Simulation summary

Task: estimate the DFT (r2SCAN) result for the GaCrSnO6(100) surface (P42nm, tetragonal) (terminated by 3 O over GaCrSn).
Answer: work function 6.91 eV

Task: estimate the DFT (r2SCAN) result for the Ca2Co12P7(0001) surface (P-6, hexagonal) (terminated by CaCo6P3 over CaCo6P4).
Answer: work function 3.97 eV

Task: estimate the r²SCAN+rVV10 result for the La5Sb3Br(10-11) surface (P63/mcm, hexagonal) (terminated by La over Sb).
Answer: work function 2.93 eV

Q: What does DFT (r2SCAN) give for the Ca13Al14(110) surface (C2/m, monoclinic) (terminated by CaAl2 over Ca)?
A: The work function is 3.16 eV.

Q: What does DFT (r2SCAN) give for the Ba5Mg18Si13(21-30) surface (P-62m, hexagonal) (terminated by BaMg over MgSi)?
A: The work function is 3.00 eV.

Task: estimate the DFT (r2SCAN) result for the NbRhSi(210) surface (Pnma, orthorhombic) (terminated by Si over Nb).
Answer: work function 4.63 eV

Q: What does DFT (r2SCAN) give for the V6SiSb(110) surface (Pm-3, cubic) (terminated by V over 2 V)?
A: The work function is 3.82 eV.

Q: What does DFT (r2SCAN) give for the Ag2AuSiS4(110) surface (I-42m, tetragonal) (terminated by AuSiS2 over S)?
A: The work function is 5.75 eV.

Task: estimate the DFT (r2SCAN) result for the TiW2AlC2(10-10) surface (P63/mmc, hexagonal) (terminated by 0.5 Al (out of TiAl) over W (out of WC), C (out of WC), TiAl0.5 (out of TiAl) and WC).
Answer: work function 4.01 eV

Task: estimate the DFT (r2SCAN) result for the Cu2Cr3TaS8(0001) surface (R-3m, rhombohedral) (terminated by a half layer of S over S).
Answer: work function 6.04 eV

Q: What does DFT (r2SCAN) give for the UPtGe(011) surface (Imm2, orthorhombic) (terminated by Pt over U)?
A: The work function is 3.67 eV.

Task: estimate the DFT (r2SCAN) result for the (310) surface of UFe4P12 (Im-3) (ending in P over 2 P and 2 P).
Answer: work function 4.68 eV